First-principles data

Within LAK on r2SCAN geometries, a Zn atom (bonded to 5 O; 3.58 Å from the defect) at interstitial H (charge -1; as a hydroxyl; nearest metals Zn at 2.5 Å, Zn at 2.5 Å, Ga at 2.7 Å, In at 2.9 Å and Ga at 3.0 Å) in amorphous InGaZnO4 (remark: such values missed their lab check; a learned potential made the glass; it may ionize in a larger cell; metals trap two of the electrons, and in HSE06 such forms are almost never as stable as charge +1) is found to have a ⁶⁷Zn quadrupole coupling constant (C_Q) of 28.6 MHz.
A Zn atom (bonded to 4 O; 3.46 Å from the defect) at an O vacancy (charge +2; the missing O was bonded to 2 In and 1 Zn; nearest metals Zn at 2.1 Å, In at 2.4 Å, In at 2.4 Å, Zn at 3.0 Å and In at 3.3 Å) in a-InGaZnO (In:Ga:Zn = 5:1:6) was studied in LAK on r2SCAN geometries (remark: such values missed their lab check; a learned potential made the glass; includes a lasting rearrangement of the glass), where its ⁶⁷Zn quadrupole coupling constant (C_Q) equals 18.4 MHz.
Within LAK on r2SCAN geometries, a Zn atom (bonded to 4 O; 2.58 Å from the defect) at interstitial H (charge -1; as a hydroxyl; nearest metals Zn at 2.6 Å, In at 2.6 Å, In at 2.7 Å, Ga at 3.0 Å and Ga at 3.1 Å) in a-InGaZnO (In:Ga:Zn = 1:3:2) (remark: such values missed their lab check; a learned potential made the glass; metals trap two of the electrons, and in HSE06 such forms are almost never as stable as charge +1) is found to have a ⁶⁷Zn quadrupole coupling constant (C_Q) of -27.7 MHz.
Within r2SCAN with semicore states, a Zn atom (bonded to 4 O at 1.96 to 2.04 Å) in amorphous In-Zn-O with In:Zn = 1:3 (defect-free, melt-quenched sample 3) (remark: such values missed their lab check; a learned potential made the glass) is found to have a ⁶⁷Zn quadrupole coupling constant (C_Q) of 16.8 MHz.
Within HSE06 on r2SCAN geometries, a Zn atom (bonded to 4 O at 1.86 to 2.08 Å) in a-InGaZnO (In:Ga:Zn = 1:1:4) (defect-free, melt-quenched sample 1) (remark: such values missed their lab check; a learned potential made the glass) is found to have a ⁶⁷Zn quadrupole coupling constant (C_Q) of -25.9 MHz.
Within LAK on r2SCAN geometries, a Zn atom (bonded to 4 O; 3.47 Å from the defect) at an O vacancy holding two H (charge 0; as two H on metals; the missing O was bonded to 2 In and 2 Zn; nearest metals In at 2.2 Å, In at 2.2 Å, Zn at 2.6 Å, Zn at 3.1 Å and In at 3.7 Å) in a-InGaZnO (In:Ga:Zn = 2:1:2) (remark: such values missed their lab check; a learned potential made the glass) is found to have a ⁶⁷Zn quadrupole coupling constant (C_Q) of -23.3 MHz.
Within HSE06 on r2SCAN geometries, a Zn atom (bonded to 4 O; 2.37 Å from the defect) at interstitial H (charge +1; as a hydroxyl; nearest metals Zn at 2.2 Å, Zn at 2.4 Å, Zn at 2.5 Å, Ga at 2.5 Å and In at 2.7 Å) in a-InGaZnO (In:Ga:Zn = 1:1:2) (remark: such values missed their lab check; a learned potential made the glass) is found to have a ⁶⁷Zn quadrupole coupling constant (C_Q) of 26.7 MHz.
A Zn atom (neighbours O at 1.97, 2.04, 2.06 and 2.25 Å; H at 1.66 Å; nearest metal Zn at 2.98 Å; 1.66 Å from the defect) at interstitial H (charge -1; as H on metal; nearest metals Zn at 1.7 Å, Ga at 1.7 Å, Zn at 2.8 Å, Zn at 2.9 Å and Ga at 3.1 Å) in a-InGaZnO (In:Ga:Zn = 5:1:3) was studied in r²SCAN (remark: such values missed their lab check; a learned potential made the glass; usually not the lowest form at this charge; includes a lasting rearrangement of the glass), where its ⁶⁷Zn quadrupole coupling constant (C_Q) equals -13.6 MHz and its ηQ equals 0.70.
Within r²SCAN, a Zn atom (bonded to 4 O; 3.90 Å from the defect) at an O vacancy holding one H (charge -1; as H on metal; the missing O was bonded to 1 In, 2 Ga and 1 Zn; nearest metals Ga at 1.7 Å, Ga at 1.7 Å, Zn at 1.9 Å, In at 2.6 Å and Ga at 3.2 Å) in amorphous In-Ga-Zn oxide (In:Ga:Zn = 1:3:6) (remark: such values missed their lab check; a learned potential made the glass; metals trap two of the electrons, and in HSE06 such forms are almost never as stable as charge +1) is found to have a ⁶⁷Zn quadrupole coupling constant (C_Q) of -28.9 MHz and a ηQ of 0.45.